Task: estimate the HSE06 on r2SCAN geometries result for 3C-SiC:Sn (F-43m, [Sn] = 1.8×10²¹ cm⁻³, 3.7% of Si sites) (periodically doped with neutral impurities, r2SCAN cell parameters from before doping, excluding SOC) (remark: not checked against measurements).
Answer: host-band free-carrier density normalised to the dopant density 0.00, theoretical bandgap of the undoped material 2.224 eV and theoretical eigenvalue gap between occupied and empty bands of the doped system on the k-mesh used 2.178 eV

Q: What does TASK on r2SCAN geometries give for heavily indium-doped 3C-SiC (F-43m) with 0.926% carbon-site substitution (4.5×10²⁰ cm⁻³) (periodically doped with neutral impurities, r2SCAN cell parameters from before doping, excluding SOC) (remark: not checked against measurements; one dopant per cell can't show mixed charge states)?
A: The host-band free-carrier density normalised to the dopant density is 0.00.

Task: estimate the TASK on r2SCAN geometries result for β-Ga2O3 (C2/m) with Al on 2.5% of the Ga sites (9.5×10²⁰ cm⁻³) (periodic array of neutral dopants, site beside 6 O, at the undoped r2SCAN lattice, site symmetry m, no spin-orbit coupling) (remark: not checked against measurements; another form is close in energy, and other methods may prefer it).
Answer: host-band free-carrier density normalised to the dopant density 0.00

Q: What does TASK on r2SCAN geometries give for diamond-cubic Si (Fd-3m) with 3.12% of its atoms replaced by Sn (1.5×10²¹ cm⁻³) (periodically doped with neutral impurities, r2SCAN cell parameters from before doping, excluding SOC) (remark: not checked against measurements)?
A: The host-band free-carrier density normalised to the dopant density is 0.00.

Q: What does HSE06 on r2SCAN geometries give for Si3Ge in the P-4m2 structure with 4.17% C occupancy of the Si sublattice (1.5×10²¹ cm⁻³) (ordered alloy, periodic array of neutral dopants, site beside 4 Si, at the undoped r2SCAN lattice, site symmetry -42m, no spin-orbit coupling) (remark: not checked against measurements; another form is close in energy, and other methods may prefer it)?
A: The host-band free-carrier density normalised to the dopant density is 0.00 and the theoretical eigenvalue gap between occupied and empty bands of the doped system on the k-mesh used is 0.854 eV.

Q: What does r2SCAN give for Sn-doped Si (Fd-3m, 2.3×10²⁰ cm⁻³, 0.463 at.% substitutional Sn) (periodically doped with neutral impurities, r2SCAN cell parameters from before doping, excluding SOC) (remark: not checked against measurements)?
A: The host-band free-carrier density normalised to the dopant density is 0.00.

Q: What does TASK on r2SCAN geometries give for tetragonal SnO2 (P42/mnm) doped with 5.7×10²⁰ cm⁻³ Ce (2.08% of the Sn sites) (periodically doped with neutral impurities, r2SCAN cell parameters from before doping, excluding SOC) (remark: not checked against measurements)?
A: The host-band free-carrier density normalised to the dopant density is 0.00.

Task: estimate the HSE06 on r2SCAN geometries result for hexagonal ZnO (P63mc) with Se substituting for 2.78% of the O atoms (1.2×10²¹ cm⁻³) (periodically doped with neutral impurities, r2SCAN cell parameters from before doping, excluding SOC) (remark: not checked against measurements).
Answer: host-band free-carrier density normalised to the dopant density 0.00, theoretical bandgap of the undoped material 2.514 eV and theoretical eigenvalue gap between occupied and empty bands of the doped system on the k-mesh used 2.143 eV

Task: estimate the TASK on r2SCAN geometries result for Sb-substituted β-Ga2O3 (C2/m, Sb on Ga sites, Sb/(Sb+Ga) = 8.33 at.%, 3.2×10²¹ cm⁻³) (uncharged dopants in a regular array, each next to 6 oxygen atoms, r2SCAN lattice as before doping, mirror-only site symmetry, SOC ignored) (remark: not checked against measurements; one dopant per cell can't show mixed charge states).
Answer: host-band free-carrier density normalised to the dopant density 0.00

Q: What does TASK on r2SCAN geometries give for SnO2 (P42/mnm) with Ti on 4.17% of the Sn sites (1.1×10²¹ cm⁻³) (periodic array of neutral dopants, at the undoped r2SCAN lattice, no spin-orbit coupling) (remark: not checked against measurements)?
A: The host-band free-carrier density normalised to the dopant density is 0.00.

Task: estimate the LAK on r2SCAN geometries result for tetragonal SnO2 (P42/mnm) doped with 5.7×10²⁰ cm⁻³ Ti (2.08% of the Sn sites) (periodically doped with neutral impurities, r2SCAN cell parameters from before doping, excluding SOC) (remark: not checked against measurements).
Answer: host-band free-carrier density normalised to the dopant density 0.00

Q: What does LAK on r2SCAN geometries give for Al-doped InGaZnO4 (R3m, 4% of Ga sites, 4.9×10²⁰ cm⁻³) (gallium and zinc occupying different crystal layers, neutral dopant superlattice, r2SCAN cell parameters of the undoped host, SOC excluded) (remark: not checked against measurements)?
A: The host-band free-carrier density normalised to the dopant density is 0.00.

Task: estimate the r2SCAN result for In2O3 (Ia-3) with Al on 6.25% of the In sites (1.9×10²¹ cm⁻³) (periodic array of neutral dopants, site beside 6 O, at the undoped r2SCAN lattice, site symmetry -3, no spin-orbit coupling) (remark: not checked against measurements; another form is close in energy, and other methods may prefer it).
Answer: host-band free-carrier density normalised to the dopant density 0.00

Task: estimate the LAK on r2SCAN geometries result for ZnO (P63mc) with S on 6.25% of the O sites (2.6×10²¹ cm⁻³) (periodic array of neutral dopants, at the undoped r2SCAN lattice, no spin-orbit coupling) (remark: not checked against measurements).
Answer: host-band free-carrier density normalised to the dopant density 0.00

Q: What does HSE06 on r2SCAN geometries give for heavily nitrogen-doped GaAs (F-43m, 1.4×10²¹ dopant atoms/cm³ on 6.25% of the arsenic sites) (periodically doped with neutral impurities, r2SCAN cell parameters from before doping, excluding SOC) (remark: not checked against measurements)?
A: The host-band free-carrier density normalised to the dopant density is 0.00, the theoretical bandgap of the undoped material is 1.300 eV and the theoretical eigenvalue gap between occupied and empty bands of the doped system on the k-mesh used is 0.626 eV.

Q: What does LAK on r2SCAN geometries give for tetragonal SnO2 (P42/mnm) doped with 5.7×10²⁰ cm⁻³ Bi (2.08% of the Sn sites) (periodically doped with neutral impurities, r2SCAN cell parameters from before doping, excluding SOC) (remark: not checked against measurements; one dopant per cell can't show mixed charge states)?
A: The host-band free-carrier density normalised to the dopant density is 0.00.

Q: What does r2SCAN give for bulk SnO2 (P42/mnm) in which Ge substitutes for 4.17 mol% of the Sn (dopant density 1.1×10²¹ cm⁻³) (periodically doped with neutral impurities, r2SCAN cell parameters from before doping, excluding SOC) (remark: not checked against measurements)?
A: The host-band free-carrier density normalised to the dopant density is 0.00.

Q: What does LAK on r2SCAN geometries give for C2/m β-Ga2O3 with 1.67% Sc substitution on the Ga sublattice (6.3×10²⁰ dopants/cm³) (ordered array of neutral impurities, 6 nearest-neighbor O, pure host's r2SCAN lattice, spin-orbit coupling neglected) (remark: not checked against measurements)?
A: The host-band free-carrier density normalised to the dopant density is 0.00.

Q: What does r2SCAN give for S-substituted β-Ga2O3 (C2/m, S on O sites, S/(S+O) = 5.56 at.%, 3.2×10²¹ cm⁻³) (periodic array of neutral dopants, site beside 3 Ga (1 of them tetrahedral), at the undoped r2SCAN lattice, no spin-orbit coupling) (remark: not checked against measurements)?
A: The host-band free-carrier density normalised to the dopant density is 0.00.

Task: estimate the LAK on r2SCAN geometries result for N-doped Ge (Fd-3m, 6.8×10²⁰ cm⁻³, 1.56 at.% substitutional N) (neutral dopants arranged periodically, fixed undoped r2SCAN cell, without spin-orbit interaction, E_c evaluated at L) (remark: not checked against measurements; one dopant per cell can't show mixed charge states).
Answer: host-band free-carrier density normalised to the dopant density 0.00

Task: estimate the HSE06 on r2SCAN geometries result for bulk SnO2 (P42/mnm) in which Ce substitutes for 6.25 mol% of the Sn (dopant density 1.7×10²¹ cm⁻³) (periodically doped with neutral impurities, r2SCAN cell parameters from before doping, excluding SOC) (remark: not checked against measurements).
Answer: host-band free-carrier density normalised to the dopant density 0.00, theoretical bandgap of the undoped material 2.827 eV and theoretical eigenvalue gap between occupied and empty bands of the doped system on the k-mesh used 3.204 eV

Q: What does r2SCAN give for tetragonal SnO2 (P42/mnm) doped with 8.6×10²⁰ cm⁻³ Ce (3.12% of the Sn sites) (periodically doped with neutral impurities, r2SCAN cell parameters from before doping, excluding SOC) (remark: not checked against measurements)?
A: The host-band free-carrier density normalised to the dopant density is 0.00.

Task: estimate the LAK on r2SCAN geometries result for lutetium-doped R3m InGaZnO4 with a dopant concentration of 1.4×10²¹ cm⁻³ (11.1% of the indium sites) (gallium and zinc occupying different crystal layers, neutral dopant superlattice, r2SCAN cell parameters of the undoped host, SOC excluded) (remark: not checked against measurements).
Answer: host-band free-carrier density normalised to the dopant density 0.00

Task: estimate the r2SCAN result for P63mc 4H-SiC with 0.781% substitution of C by Ge (3.8×10²⁰ cm⁻³) (ordered array of neutral impurities on quasi-cubic (k) sites, 4 nearest-neighbor Si, pure host's r2SCAN lattice, local symmetry 3m, spin-orbit coupling neglected) (remark: not checked against measurements; another form is close in energy, and other methods may prefer it).
Answer: host-band free-carrier density normalised to the dopant density 0.00